With DFT (PBEsol), we obtain for Co diffusion in bulk Ir (remark: the same calculation in r2SCAN missed its lab check) an Em(Co_Ir–V_Ir) of 2.45 eV.